Calculated properties

Pt$_{4}$SSe$_{4}$Te$_{3}$ in Pm, $\mathrm{Pt_{Se}}^{×}$ center (site 1 of 4), 24-atom simulation cell by rev-vdW-DF2 → density of states N(E) averaged over approximately E$_{F}$ ± 0.4 eV 0.280 states/eV per atom
PdRuP in F$\bar{4}$3m, $\mathrm{Pt_{Pd}}$ center, substituted fraction x = 1/8 by MS0 → density of states N(E) averaged over approximately E$_{F}$ ± 0.4 eV 0.408 states/eV per atom
LaScAl2 in P4/mmm by MS-PBEl → density of states N(E) averaged over approximately E$_{F}$ ± 0.4 eV 0.568 states/eV per atom
Ag$_{3}$HfS$_{4}$ in P$\bar{4}$3m, $\mathrm{Zr_{Hf}}$ center, substituted fraction x = 1/4 by HSE06 → density of states N(E) averaged over approximately E$_{F}$ ± 0.4 eV 0.604 states/eV per atom
Ag2CuSn in P4/mmm, neutral Cu-on-Sn antisite, 32-atom cell by PBEsol → density of states N(E) averaged over approximately E$_{F}$ ± 0.4 eV 0.289 states/eV per atom
Zn$_{2}$Au$_{4}$ScMg in R$\bar{3}$m, $\mathrm{Mg_{Zn}}^{×}$ center, 32-atom simulation cell by OFR2 → density of states N(E) averaged over approximately E$_{F}$ ± 0.4 eV 0.350 states/eV per atom
TiNb2Ru3 in P4/mmm by HSE06 → density of states N(E) averaged over approximately E$_{F}$ ± 0.4 eV 0.726 states/eV per atom
β-Cr2N in P-31m, As substituting for N (site 1 of 2), 16.7% As by PBEsol → density of states N(E) averaged over approximately E$_{F}$ ± 0.4 eV 0.973 states/eV per atom